- Cd₂AsI in P3m1, under +4.5% shear between [0001] and [11̄00]: PET-OMAD-S+D3(BJ) (machine-learned potential) (remark: without LO-TO splitting) maximum zone-center phonon frequency (no LO-TO splitting) 226 cm-1